formula	symmetry	theory	result
MgS	F-43m	Boltzmann equation in r2SCAN	Wigner coherence term as a fraction of the total lattice thermal conductivity at room temperature (r2SCAN, Boltzmann transport) 0.45 %; anisotropy factor κ_lat(max)/κ_lat(min) at room temperature from the BTE with the r2SCAN meta-GGA 1.00; 300 K lattice thermal conductivity (LTC) in the lowest-κ direction from r2SCAN Boltzmann transport calculations 43.36 W m-1 K-1; r2SCAN Boltzmann-equation mean phonon linewidth relative to frequency at room temperature 0.63 %; isotropic average of the lattice thermal conductivity at room temperature at the r2SCAN level 43.4 W m-1 K-1
Sc4Ga2O	I4/mmm	Boltzmann equation in r2SCAN	Wigner coherence term as a fraction of the total lattice thermal conductivity at room temperature (r2SCAN, Boltzmann transport) 2.28 %; mean relative phonon linewidth at room temperature (r2SCAN) 1.3 %
ZnYPO	R-3m	Boltzmann equation in r2SCAN	Wigner coherence term as a fraction of the total lattice thermal conductivity at room temperature (r2SCAN, Boltzmann transport) 2.19 %; anisotropy factor κ_lat(max)/κ_lat(min) at room temperature from the BTE with the r2SCAN meta-GGA 1.62; lattice thermal conductivity along the least conductive direction at room temperature (r2SCAN) 6.06 W m-1 K-1; r2SCAN Boltzmann-equation mean phonon linewidth relative to frequency at room temperature 2.01 %; average lattice thermal conductivity at room temperature from the Boltzmann transport equation with r2SCAN 8.55 W m-1 K-1
In₂SrAs₂	P6₃/mmc	Boltzmann equation in r2SCAN	Wigner coherence term as a fraction of the total lattice thermal conductivity at room temperature (r2SCAN, Boltzmann transport) 1.85 %; r2SCAN Boltzmann-equation mean phonon linewidth relative to frequency at room temperature 0.92 %
Cd3ZnS4	P-43m	Boltzmann equation in r2SCAN	Wigner coherence term as a fraction of the total lattice thermal conductivity at room temperature (r2SCAN, Boltzmann transport) 1.36 %; anisotropy factor κ_lat(max)/κ_lat(min) at room temperature from the BTE with the r2SCAN meta-GGA 1.00; 300 K lattice thermal conductivity (LTC) in the lowest-κ direction from r2SCAN Boltzmann transport calculations 10.59 W m-1 K-1; r2SCAN Boltzmann-equation mean phonon linewidth relative to frequency at room temperature 0.80 %; isotropic average of the lattice thermal conductivity at room temperature at the r2SCAN level 10.59 W m-1 K-1
Ga₂CuAsTe₂	I-4m2	Boltzmann equation in r2SCAN+rVV10	Wigner coherence term as a fraction of the total lattice thermal conductivity at room temperature (r2SCAN, Boltzmann transport) 0.39 %; lattice thermal conductivity anisotropy κ_max/κ_min at room temperature (dispersion-corrected r2SCAN) 1.62; lowest directional κL at room temperature (r2SCAN+vdW) 9.88 W m-1 K-1; mean phonon Γ/ω (r2SCAN+vdW, 300 K) 0.7 %; average lattice thermal conductivity at room temperature from the Boltzmann transport equation with r2SCAN 13.97 W m-1 K-1
AlInN₂	P3m1	Boltzmann equation in r2SCAN	Wigner coherence term as a fraction of the total lattice thermal conductivity at room temperature (r2SCAN, Boltzmann transport) 0.00 %; r2SCAN anisotropy ratio (max/min) of the lattice thermal conductivity κL at room temperature 1.46; lattice thermal conductivity along the least conductive direction at room temperature (r2SCAN) 67.95 W m-1 K-1; mean relative phonon linewidth at room temperature (r2SCAN) 0.4 %; average lattice thermal conductivity at room temperature from the Boltzmann transport equation with r2SCAN 88.60 W m-1 K-1
huntite-type neodymium aluminum borate	-	Boltzmann equation in r2SCAN	Wigner coherence term as a fraction of the total lattice thermal conductivity at room temperature (r2SCAN, Boltzmann transport) 5.81 %; anisotropy factor κ_lat(max)/κ_lat(min) at room temperature from the BTE with the r2SCAN meta-GGA 1.08; 300 K lattice thermal conductivity (LTC) in the lowest-κ direction from r2SCAN Boltzmann transport calculations 9.33 W m-1 K-1; r2SCAN Boltzmann-equation mean phonon linewidth relative to frequency at room temperature 1.05 %; isotropic average of the lattice thermal conductivity at room temperature at the r2SCAN level 9.86 W m-1 K-1